Computed values

* CHAgO2 [Pccn]: r²SCAN+rVV10 average electron effective mass 2.00 m₀